Simulation summary

Al2AuIr2NiTi2 (space group P-4m2, No. 115)
functional: r2SCAN
(ρλ)_max (worst transport axis): 65.7 ×10⁻¹⁶ Ω m²
current spin polarization: -6 %

GaZnLa2 (space group P4/mmm, No. 123)
functional: r2SCAN
(ρλ)_max (worst transport axis): 19.5 ×10⁻¹⁶ Ω m²

Ca2Sn3Bi3 (space group P-62m)
functional: r²SCAN+rVV10
(ρλ)_max (worst transport axis): 40.0 ×10⁻¹⁶ Ω m²

Al17Mg2 (space group R-3m, No. 166)
functional: r2SCAN
(ρλ)_max (worst transport axis): 9.60 ×10⁻¹⁶ Ω m²

FeLaGeN (space group P4/nmm, No. 129)
functional: r2SCAN
(ρλ)_max (worst transport axis): 59.7 ×10⁻¹⁶ Ω m²
current spin polarization: 48 %

Nb3Se5 (space group P1, No. 1)
functional: r2SCAN
(ρλ)_max (worst transport axis): 561 ×10⁻¹⁶ Ω m²

Ba3Rh7P2 (space group R-3m)
functional: r2SCAN
(ρλ)_max (worst transport axis): 21.7 ×10⁻¹⁶ Ω m²

Pt4PdCo3 (space group Cmmm, No. 65)
functional: r2SCAN
(ρλ)_max (worst transport axis): 12.4 ×10⁻¹⁶ Ω m²
current spin polarization: 46 %

Zn6Co6Sc (space group Immm, No. 71)
functional: r2SCAN
(ρλ)_max (worst transport axis): 21.8 ×10⁻¹⁶ Ω m²
current spin polarization: 76 %

NiGe (nickel germanide) (space group C2/m, No. 12)
functional: r2SCAN
(ρλ)_max (worst transport axis): 25.4 ×10⁻¹⁶ Ω m²

Sc5SnS4 (space group I4/m)
functional: r2SCAN
(ρλ)_max (worst transport axis): 18.2 ×10⁻¹⁶ Ω m²

Sn2AuNi (space group P-3m1, No. 164)
functional: r2SCAN
(ρλ)_max (worst transport axis): 15.7 ×10⁻¹⁶ Ω m²

Y8Ge3Te4S (space group R-3m, No. 166)
functional: r²SCAN+rVV10
(ρλ)_max (worst transport axis): 34.8 ×10⁻¹⁶ Ω m²

Bi4Au2Pt (space group Cmmm, No. 65)
functional: r²SCAN+rVV10
(ρλ)_max (worst transport axis): 25.5 ×10⁻¹⁶ Ω m²

AlPd3La3 (space group Cmcm, No. 63)
functional: r2SCAN
(ρλ)_max (worst transport axis): 31.9 ×10⁻¹⁶ Ω m²

Zr6ZnGa2 (space group P-62m)
functional: r2SCAN
(ρλ)_max (worst transport axis): 30.6 ×10⁻¹⁶ Ω m²

Al4Au3IrLa2 (space group P-4m2, No. 115)
functional: r2SCAN
(ρλ)_max (worst transport axis): 55.8 ×10⁻¹⁶ Ω m²

Ta2IrGa3 (space group P63/mmc)
functional: r2SCAN
(ρλ)_max (worst transport axis): 25.5 ×10⁻¹⁶ Ω m²

Al2In2Au6Sr (space group C2/m, No. 12)
functional: r2SCAN
(ρλ)_max (worst transport axis): 21.6 ×10⁻¹⁶ Ω m²

Al5IrHf (space group P4/mmm, No. 123)
functional: r2SCAN
(ρλ)_max (worst transport axis): 22.9 ×10⁻¹⁶ Ω m²

InAgNaCl6 (space group P312, No. 149)
functional: r²SCAN+rVV10
(ρλ)_max (worst transport axis): 82.0 ×10⁻¹⁶ Ω m²
current spin polarization: -100 %

GaIn4Zn3Ba2 (space group P-4m2, No. 115)
functional: r2SCAN
(ρλ)_max (worst transport axis): 35.9 ×10⁻¹⁶ Ω m²

Sc8As3PS4 (space group R-3m, No. 166)
functional: r2SCAN
(ρλ)_max (worst transport axis): 16.1 ×10⁻¹⁶ Ω m²

SrZn2In (space group Pmma)
functional: r2SCAN
(ρλ)_max (worst transport axis): 14.6 ×10⁻¹⁶ Ω m²

CuNi2La6 (space group Immm, No. 71)
functional: r2SCAN
(ρλ)_max (worst transport axis): 33.5 ×10⁻¹⁶ Ω m²

Ta3ZrMg2N6 (space group C2/m, No. 12)
functional: r2SCAN
(ρλ)_max (worst transport axis): 28.5 ×10⁻¹⁶ Ω m²

Sn3Y2La3 (space group P63/mcm, No. 193)
functional: r2SCAN
(ρλ)_max (worst transport axis): 58.1 ×10⁻¹⁶ Ω m²
current spin polarization: 14 %

InPd2RhBa8 (space group P2/m, No. 10)
functional: r2SCAN
(ρλ)_max (worst transport axis): 79.8 ×10⁻¹⁶ Ω m²
current spin polarization: -6 %

Rh9HfSc2 (space group P4/mmm, No. 123)
functional: r2SCAN
(ρλ)_max (worst transport axis): 8.89 ×10⁻¹⁶ Ω m²

Y2HfN3 (space group P-3m1)
functional: r2SCAN
(ρλ)_max (worst transport axis): 21.5 ×10⁻¹⁶ Ω m²

Dy2AuAl6Si4 (space group R-3m)
functional: r2SCAN
(ρλ)_max (worst transport axis): 210 ×10⁻¹⁶ Ω m²

Ga5CuY (space group P4/mmm, No. 123)
functional: r2SCAN
(ρλ)_max (worst transport axis): 12.9 ×10⁻¹⁶ Ω m²